First-principles data

At the r2SCAN level, ZnSnTe2 [P-3m1] (3 + 3 superlattice) shows an average volume per atom of 27.6 Å³/atom.